First-principles data

ωB97X-D3(BJ) run on gaseous TiF(NH2), name: amidofluorotitanium finished: Hirshfeld charge on the Ti atom = 0.50 e, Hirshfeld charge on the F atom = -0.31 e, Hirshfeld charge on the amido ligand = -0.19 e, Hirshfeld spin population on the Ti atom = 1.97, Hirshfeld spin population on the F atom = 0.02, Hirshfeld spin population on the amido ligand = 0.02